DFT results

Compound, Space group, System, Functional, Remark, Ballistic conductance G_b with E_F shifted by -0.2 eV [G₀], Ballistic conductance G_b with E_F shifted by -0.1 eV [G₀], Ballistic conductance G_b with E_F shifted by +0.1 eV [G₀], Ballistic conductance G_b with E_F shifted by +0.2 eV [G₀]
AlCo, "Pm-3m, #221", "isolated [100] nanowire with a diameter of 0.78 nm, made, periodic Al6Co6 cell of 12 atoms, current parallel to the wire, at 300 K", PBEsol, not checked against measurements, 7.83, 7.90, 6.17, 4.39
TaP, I41md, "free-standing 0.6 nm diameter [100] nanowire, 6 atoms per repeat, as Ta3P3, 300 K, current along the wire", RPBE on rescaled r²SCAN geometries, not checked against measurements, 4.99, 5.00, 4.99, 4.72